Computed values

1. magnesium zinc oxide MgZn₂O₃ (Imm2): DFT-r2SCAN Fröhlich coupling α of the electrons 0.99, binding of the electrons' large polaron 74.0 meV, Fröhlich coupling α of the holes 2.61, binding of the holes' large polaron 200.2 meV, electronic permittivity behind the polarons 3.70, static permittivity behind the polarons 7.6